Simulation summary

At the PBEsol level, t-ZrO2:Mg (P42/nmc) with 6.25% Mg on the cation sublattice and 3.12% charge-compensating V_O on the O sublattice (epitaxially strained to the (001) plane of the polar phase at 0% biaxial strain, in its own lowest-energy orientation, single Zr30Mg2O62 SQS) (remark: not checked against measurements; the tetragonal cell is distorted, and is tetragonal only on average) shows an orientationally averaged ε_∞ of 5.36.

According to PBEsol, ZrO2:(Sc,Ta) in the polar Pca2₁ phase, on 3.12% and 3.12% of cation sites respectively (relaxed lattice parameters and positions (zero stress), one Zr30ScTaO64 SQS, no configurational averaging) (remark: not checked against measurements) has an orientationally averaged ε_∞ of 5.54.

At the r²SCAN+rVV10 level, tetragonal (P42/nmc) ZrO2 (clamped to the polar phase's (101) plane at -1% biaxial strain, in its own lowest orientation) (remark: not checked against measurements) shows an orientationally averaged ε_∞ of 5.10.

At the PBEsol level, ZrO2:(La,Ta) in the polar Pca2₁ phase, on 12.5% and 12.5% of cation sites respectively (relaxed lattice parameters and positions (zero stress), one Zr24La4Ta4O64 SQS, no configurational averaging) (remark: not checked against measurements; the polar phase is strongly distorted) shows an orientationally averaged ε_∞ of 5.46.

At the PBEsol level, Al,F-codoped monoclinic ZrO2 (P21/c) with Al on 3.12% of cation sites and F on 1.56% of anion sites (relaxed lattice parameters and positions (zero stress), one Zr31AlO63F SQS, no configurational averaging) (remark: not checked against measurements) shows an orientationally averaged ε_∞ of 5.21.

At the r²SCAN+rVV10 level, t-ZrO2:La (P42/nmc) with 12.5% La on the cation sublattice and 3.12% charge-compensating V_O on the O sublattice (epitaxially strained to the (001) plane of the polar phase at -2% biaxial strain, in its own lowest-energy orientation, single Zr28La4O62 SQS) (remark: not checked against measurements; the tetragonal cell is distorted, and is tetragonal only on average) shows an orientationally averaged ε_∞ of 5.00.

According to PBEsol, polar orthorhombic (Pca21) Hf0.5Zr0.5O2 with Ti on 3.12% of the cation sites (relaxed lattice parameters and positions (zero stress), one Zr16Hf15TiO64 SQS, no configurational averaging) (remark: not checked against measurements) has an orientationally averaged ε_∞ of 5.41.

According to HSE06, Sn-doped monoclinic ZrO2 (P21/c) with 12.5% of cation sites substituted (relaxed lattice parameters and positions (zero stress), one Zr28Sn4O64 SQS, no configurational averaging) (remark: not checked against measurements) has an orientationally averaged ε_∞ of 4.47.

At the PBEsol level, Gd–Sc co-doped polar o-phase ZrO2 (Pca2_1) with Gd on 6.25% and Sc on 6.25% of cation sites, compensated by vacancies on 3.12% of O sites (relaxed lattice parameters and positions (zero stress), one Zr28Gd2Sc2O62 SQS, no configurational averaging) (remark: not checked against measurements; a more distorted form of the stress-free polar phase is lower) shows an orientationally averaged ε_∞ of 5.36.

According to r²SCAN+rVV10, t-HfO2:Co (P42/nmc) with 3.12% Co on the cation sublattice and 1.56% charge-compensating V_O on the O sublattice (relaxed lattice parameters and positions (zero stress), one Hf31CoO63 SQS, no configurational averaging) (remark: not checked against measurements; the cell is held, and may deform if free) has an orientationally averaged ε_∞ of 4.74.

According to r2SCAN, P21/c monoclinic ZrO2 with 6.25% Ga and 6.25% Sc cation-site substitution and 3.12% compensating O-site vacancies (relaxed lattice parameters and positions (zero stress), one Zr28Ga2Sc2O62 SQS, no configurational averaging) (remark: not checked against measurements) has an orientationally averaged ε_∞ of 4.73.

According to LDA, monoclinic P21/c HfO2 co-doped with Y (6.25%) and Nb (6.25%) on the cation sublattice (relaxed lattice parameters and positions (zero stress), one Hf28Y2Nb2O64 SQS, no configurational averaging) (remark: not checked against measurements) has an orientationally averaged ε_∞ of 5.08.

According to HSE06, La–Al co-doped polar o-phase HfO2 (Pca2_1) with La on 6.25% and Al on 6.25% of cation sites, compensated by vacancies on 3.12% of O sites (relaxed lattice parameters and positions (zero stress), one Hf28La2Al2O62 SQS, no configurational averaging) (remark: not checked against measurements; the polar phase is strongly distorted) has an orientationally averaged ε_∞ of 4.28.

At the PBEsol level, P21/c monoclinic ZrO2 with 3.12% La and 3.12% Al cation-site substitution and 1.56% compensating O-site vacancies (relaxed lattice parameters and positions (zero stress), one Zr30LaAlO63 SQS, no configurational averaging) (remark: not checked against measurements) shows an orientationally averaged ε_∞ of 5.23.

According to PBEsol, tetragonal (P42/nmc) Hf0.5Zr0.5O2 with Mg on 6.25% of the cation sites and compensating vacancies on 3.12% of the O sites (clamped to the polar phase's (111) plane at 0% biaxial strain, in its own lowest orientation, one quasi-random Hf15Zr15Mg2O62 cell) (remark: not checked against measurements; the tetragonal cell is distorted, and is tetragonal only on average) has an orientationally averaged ε_∞ of 5.20.

At the HSE06 level, polar orthorhombic Hf0.5Zr0.5O2 (space group 29) with cation-site Ca at 6.25% and compensating O vacancies on 3.12% of the O sublattice (relaxed lattice parameters and positions (zero stress), one Hf15Zr15Ca2O62 SQS, no configurational averaging) (remark: not checked against measurements) shows an orientationally averaged ε_∞ of 4.42.